Computed values

MgCd2S3 (space group #156), -3% biaxial strain in the (0001) plane, other dimensions held by r²SCAN → lowest optical-branch frequency at the BZ center (negative for an imaginary mode) 24.20 cm^-1, relative permittivity εr (electronic contribution, averaged over directions) 4.815, orientationally averaged refractive index in the long-wavelength limit 2.194, refractive index difference ne − no 0.023
Sr2BaIn (space group P4mm) by r²SCAN → lowest optical-branch frequency at the BZ center (negative for an imaginary mode) 49.95 cm^-1
HfAgZn (space group #187) by HSE → lowest optical-branch frequency at the BZ center (negative for an imaginary mode) 80.03 cm^-1
CdZn2Te3 (space group #156) by GGA-PBEsol → lowest optical-branch frequency at the BZ center (negative for an imaginary mode) 30.28 cm^-1